Calculated properties

Q: What does r2SCAN+rVV10 give for Sn(NMe2)4 adsorbed on hydroxylated wurtzite ZnO(10-10), with 3.0 terminal OH, 3.0 bridging OH and 3.0 H2O per nm² (undissociated, 0.75 molecules/nm²) (remark: at best metastable, as a reacted form is lower in r2SCAN+rVV10)?
A: The closest bonding distance of adsorbate Sn to surface O is 2.71 Å, the shortest O-H···N hydrogen bond length, from surface H to acceptor N is 1.84 Å, the largest Sn-N bond length change upon adsorption is 0.054 Å and the largest C-N bond length change upon adsorption is 0.014 Å.